According to r2SCAN molecular dynamics, the recoil ejection of F from the surface of pristine Ru(0001) after an uptake of 4.0 F atoms nm⁻² (kick along the outward normal to the F atom, which has 3 F-Ru bonds to the surface and lies 0.01 Å below the highest atom, 0.76 nm² cell at 0 K) (remark: not checked against measurements) has an outward E_kin of F after escape (estimate for 6.102 eV recoil) of 1.92 eV.